Simulation summary

ordered Hf0.6Zr0.4N (space group I4/mmm, No. 139)
functional: DFT-PBEsol
remark: without LO-TO splitting
top optical phonon: 539 cm⁻¹

ordered Si0.5Ge0.5 (space group Imm2, No. 44)
functional: GFN1-xTB (tight binding)
bulk modulus: 77 GPa